Simulation summary

La3MgRh (C2/m) by r2SCAN → ε2 at 0.5 eV excluding the intraband (Drude) term 63, ε2 at 0.75 eV excluding the intraband (Drude) term 49, ε2 at 1 eV excluding the intraband (Drude) term 41, ε2 at 1.25 eV excluding the intraband (Drude) term 35, ε2 at 1.5 eV excluding the intraband (Drude) term 29, ε2 at 2 eV excluding the intraband (Drude) term 17
CoGeNa2O4 (Pmn21) by r²SCAN+U → electron effective mass for density of states calculations 0.42 mₑ, effective conduction band density of states (300 K) 6.9e+18 cm^-3, energy distance to the next-lowest conduction band with the same spin orientation 1.45 eV, effective mass of holes 17 mₑ, density-of-states mass md* for holes 13 mₑ, effective density of states for holes at T = 300 K 1.2e+21 cm^-3
Fe2PdRh3 (P4/mmm) by r2SCAN → Fe magnetic moment 3.41 μ_B, Pd magnetic moment 0.36 μ_B
Br4Cl2Tl2W (C2/m) by r²SCAN+U+rVV10 → critical temperature for antiferromagnetic order 6.4 K, T_MFA 11 K, Weiss constant θ -23 K, bandwidth of the spin-wave dispersion 4.4 meV, maximum spin wave speed c_max 3.6 km s⁻¹, minimum spin-wave velocity 0.72 km s⁻¹
Cs3PS7Sn (P-1), Sn-119 Mossbauer data by r²SCAN+rVV10 → δ(Sn) relative to CaSnO3 or SnO2 1.40 mm/s, Mössbauer quadrupole splitting of tin -1.39 mm/s, tin electric field gradient (Vzz) 14.9 ×10²¹ V/m², Sn quadrupolar asymmetry parameter ηQ 0.88
HfCo4Au (F-43m) by r2SCAN → density of states at the Fermi energy including spin-orbit interaction 1.02 per eV per atom
Al4Cr2O9 (P-3c1) by r²SCAN+U shifted to the HSE06 gap → n⊥c (λ = 589 nm) 1.92, nc(589 nm) 1.91
molybdenum hexafluoride (Pnma) by r²SCAN+rVV10 → first-neighbor distance r(Mo–F) 1.83 Å
C2EuO6Tl (C2/c) by r2SCAN → E_hull 0.0 meV/atom, E_coh 5.56 eV atom⁻¹, mass density 5.63 g/cm^3, formation energy with SOC -1.896 eV atom⁻¹
Ba2CaCuF14Sb2 (C2/c) by r2SCAN → magnetic moment 0.05 μB/atom
HfMgNa2Te4 (P2/m) by r²SCAN+rVV10 → me* along b 0.16 mₑ, me* along [101] 0.93 mₑ, electron effective mass along a direction 3° from [10−1] 35 mₑ
K2O6SbU (Fm-3m) by r²SCAN+U → average volume per atom 14.2 A^3/atom
MgYZr (Pmmn) by r2SCAN → mean Bader atomic volume of yttrium 22.3 Å^3, mean Bader atomic volume of magnesium 27.6 Å^3, mean Bader atomic volume of zirconium 29.4 Å^3
CoPtNpO6 (P-31c) by r²SCAN+U → E_hull 66 meV/atom, mass density 9.16 g/cm^3
NpO12Pa3Rb4 (Im-3m) by HSE06 → computed electronic band gap 3.31 eV
HfVAs (Pnma) by r2SCAN → density of states at the Fermi energy including spin-orbit interaction 0.37 per eV per atom